When ScZnInGa in Pmmm, orthorhombic is calculated with r2SCAN, the mean Bader charge (Sc) is 1.41 e, the mean Bader charge (Zn) is -0.36 e, the mean Bader charge (In) is -0.38 e and the mean Bader charge (Ga) is -0.67 e.

We ran r2SCAN on BiSc₂TeO₈ in Cmmm, orthorhombic and found that its mean Bader charge (Bi) is 2.25 e, its mean Bader charge (Sc) is 2.15 e, its mean Bader charge (Te) is 3.46 e and its mean Bader charge (O) is -1.25 e.

We ran r²SCAN+U on Sr₂MnWO₆ in C2/m, monoclinic and found that its mean Bader charge (Sr) is 1.64 e, its mean Bader charge (Mn) is 1.57 e, its mean Bader charge (W) is 3.17 e and its mean Bader charge (O) is -1.34 e.

We ran r2SCAN on BaPtAsO₆ in P312, trigonal and found that its mean Bader charge (Ba) is 1.71 e, its mean Bader charge (Pt) is 1.80 e, its mean Bader charge (As) is 2.82 e and its mean Bader charge (O) is -1.06 e.

We ran r2SCAN on Zr₄InGeC₂ in P6̄m2, hexagonal and found that its mean Bader charge (Zr) is 1.64 e, its mean Bader charge (In) is -0.96 e, its mean Bader charge (Ge) is -1.16 e and its mean Bader charge (C) is -2.21 e.

We ran r2SCAN on Ta₂NiSi₂ in C2/m, monoclinic and found that its mean Bader charge (Ta) is 1.11 e, its mean Bader charge (Ni) is -1.00 e and its mean Bader charge (Si) is -0.61 e.

We ran r²SCAN+U on K₃CrBrF₆ in Pbam, orthorhombic and found that its mean Bader charge (K) is 0.89 e, its mean Bader charge (Cr) is 2.32 e, its mean Bader charge (Br) is -0.78 e and its mean Bader charge (F) is -0.70 e.

When Pd₆PtGa in P4/mmm, tetragonal is calculated with r2SCAN, the mean Bader charge (Pd) is -0.08 e, the mean Bader charge (Pt) is -0.25 e and the mean Bader charge (Ga) is 0.72 e.

We ran r²SCAN+U on AgCoInF₆ in P3̄1c, trigonal and found that its mean Bader charge (Ag) is 0.83 e, its mean Bader charge (Co) is 1.54 e, its mean Bader charge (In) is 2.18 e and its mean Bader charge (F) is -0.76 e.

When Y₈Pd₂Ag in C2/m, monoclinic is calculated with r2SCAN, the mean Bader charge (Y) is 1.06 e, the mean Bader charge (Pd) is -2.96 e and the mean Bader charge (Ag) is -2.60 e.

When Ce₂Pt₄Si₂P in Cm, monoclinic is calculated with r2SCAN, the mean Bader charge (Ce) is 1.69 e, the mean Bader charge (Pt) is -1.11 e, the mean Bader charge (Si) is 0.70 e and the mean Bader charge (P) is -0.33 e.

When C₆H₂₄Ba₂N₂NiO₂₄ in P1̄, triclinic is calculated with r²SCAN+U+rVV10, the mean Bader charge (Ba) is 1.71 e, the mean Bader charge (Ni) is 1.40 e, the mean Bader charge (C) is 1.13 e, the mean Bader charge (O) is -1.10 e, the mean Bader charge (N) is 0.89 e and the mean Bader charge (H) is 0.54 e.

We ran r2SCAN on fcc In and found that its mean Bader charge (In) is 0.00 e.

We ran r²SCAN+U on Rb₂NpI₄Cl₂ in C2/m, monoclinic and found that its mean Bader charge (Rb) is 0.87 e, its mean Bader charge (Np) is 2.10 e, its mean Bader charge (I) is -0.62 e and its mean Bader charge (Cl) is -0.68 e.

When La₂MgGaSe₅ in Cmc2₁, orthorhombic is calculated with r²SCAN+rVV10, the mean Bader charge (La) is 1.79 e, the mean Bader charge (Mg) is 1.68 e, the mean Bader charge (Ga) is 0.90 e and the mean Bader charge (Se) is -1.23 e.

We ran r2SCAN on CsAlMo2O8 in P-3m1 and found that its mean Bader charge (Cs) is 0.91 e, its mean Bader charge (Al) is 2.62 e, its mean Bader charge (Mo) is 2.75 e and its mean Bader charge (O) is -1.13 e.

When La2Ru2Ir3B4 in Fmmm is calculated with r2SCAN, the mean Bader charge (La) is 1.57 e, the mean Bader charge (Ru) is -0.18 e, the mean Bader charge (Ir) is -0.81 e and the mean Bader charge (B) is -0.09 e.

When RbLaSnSe₃ in P2₁/m, monoclinic is calculated with r²SCAN+rVV10, the mean Bader charge (Rb) is 0.82 e, the mean Bader charge (La) is 1.84 e, the mean Bader charge (Sn) is 0.72 e and the mean Bader charge (Se) is -1.12 e.

When Ca₃GaN₃ in Cmcm, orthorhombic is calculated with r2SCAN, the mean Bader charge (Ca) is 1.44 e, the mean Bader charge (Ga) is 1.10 e and the mean Bader charge (N) is -1.81 e.

When Sc₃Fe₄P₄ in Immm, orthorhombic is calculated with r2SCAN, the mean Bader charge (Sc) is 1.57 e, the mean Bader charge (Fe) is 0.23 e and the mean Bader charge (P) is -1.41 e.

When Y2Rh5InB2 in P4/mbm is calculated with r2SCAN, the mean Bader charge (Y) is 1.71 e, the mean Bader charge (Rh) is -0.69 e, the mean Bader charge (In) is 0.38 e and the mean Bader charge (B) is -0.17 e.

When InGa₅I₆ in C2/m, monoclinic is calculated with r²SCAN+rVV10, the mean Bader charge (In) is 0.62 e, the mean Bader charge (Ga) is 0.55 e and the mean Bader charge (I) is -0.56 e.

We ran r2SCAN on Al in R-3m and found that its mean Bader charge (Al) is 0.00 e.

We ran r²SCAN+rVV10 on Rb₂KLaCl₆ in P2₁/c, monoclinic and found that its mean Bader charge (Rb) is 0.87 e, its mean Bader charge (K) is 0.86 e, its mean Bader charge (La) is 2.11 e and its mean Bader charge (Cl) is -0.79 e.

We ran r2SCAN on Sc₃Ni₄ in R3̄, rhombohedral and found that its mean Bader charge (Sc) is 1.50 e and its mean Bader charge (Ni) is -1.13 e.

When CsCuUTe₄ in P2₁/m, monoclinic is calculated with r²SCAN+rVV10, the mean Bader charge (Cs) is 0.76 e, the mean Bader charge (Cu) is 0.15 e, the mean Bader charge (U) is 1.73 e and the mean Bader charge (Te) is -0.66 e.

We ran r²SCAN+rVV10 on Y₃Zr₂N₄ in P3̄m1, trigonal and found that its mean Bader charge (Y) is 1.33 e, its mean Bader charge (Zr) is 2.07 e and its mean Bader charge (N) is -1.97 e.

When La₂LuSi₂ in P4/mbm, tetragonal is calculated with r2SCAN, the mean Bader charge (La) is 1.19 e, the mean Bader charge (Lu) is 0.90 e and the mean Bader charge (Si) is -1.64 e.

We ran r2SCAN on Mg₂NbGa₄ in I4/mmm, tetragonal and found that its mean Bader charge (Mg) is 1.54 e, its mean Bader charge (Nb) is 0.18 e and its mean Bader charge (Ga) is -0.82 e.

We ran r2SCAN on Y₂HfAlN in P4/mmm, tetragonal and found that its mean Bader charge (Y) is 1.48 e, its mean Bader charge (Hf) is 0.83 e, its mean Bader charge (Al) is -1.71 e and its mean Bader charge (N) is -2.07 e.

We ran r2SCAN on Cu6AgGa in P-6m2 and found that its mean Bader charge (Cu) is 0.00 e, its mean Bader charge (Ag) is -0.18 e and its mean Bader charge (Ga) is 0.21 e.

When RbVO₂(IO₃)₂ in P1̄, triclinic is calculated with r2SCAN, the mean Bader charge (Rb) is 0.91 e, the mean Bader charge (V) is 2.26 e, the mean Bader charge (I) is 2.70 e and the mean Bader charge (O) is -1.07 e.